MACE-MPA-0 (machine-learned potential) gives Co2MnNi6 (space group No. 12) a Hill shear modulus of 97.48 GPa, a polycrystalline Young's modulus (Hill) of 249.3 GPa, a ν_H of 0.279, a longitudinal wave velocity of the polycrystalline aggregate of 6.057 km s⁻¹, a speed of sound (shear waves, polycrystal) of 3.354 km s⁻¹ and a Debye temperature derived from elastic moduli of 497.5 K.
rVV10 gives Mo2TaSnS8 (space group No. 38) a V/N of 20.5 Å3/atom.
r2SCAN+rVV10 gives SnClI (space group No. 62) (uniaxially strained by -1% along [010]) a V/N of 31.6 Å3/atom.
GGA-PBEsol gives In4Ga2AlAs7 (space group C2) (-1.6% biaxial strain in the (001) plane) (remark: doubtful: the gap is so narrow that the bands may be inverted) an effective mass of electrons of 0.02 m_0.
PET-MAD-S 1.6 (machine-learned potential) predicts that SnSi4 (space group I-4m2) (+1% biaxial strain in the (001) plane) has a V/N of 23.0 Å3/atom.
r²SCAN predicts that Hg4Mg3Se2Te5 (space group No. 160) has a V/N of 32.8 Å3/atom.
GGA-PBEsol gives Sc2CrMnCSi2 (space group No. 8) (Cm chemical order, 33% hetero-pairs) a V/N of 13.7 Å3/atom.
GGA-PBEsol predicts that PbHgSe2 (space group P-3m1) has an E_f of -0.29 eV/atom.